First-principles data

Gd$_3$Ag$_2$ZnGa$_8$ in Immm, No. 71; PBE+U; heat of formation -0.4 eV atom⁻¹
MgCdTe$_2$ in P3m1, No. 156, +1.5% shear strain between [1-100] and [0001]; SevenNet-0 (machine-learned potential); strain energy 0.240 meV/atom; shear stress 0.145 GPa
Sn$_4$S$_3$Se in R-3m, No. 166, at 1.5 GPa; PET-OMat-S (machine-learned potential); cell volume per atom 25 Å³ per atom
rhombohedral Cd4SSeTe2 in R3m, rhombohedral; MACE-MPA-0 (machine-learned potential); bulk modulus 38 GPa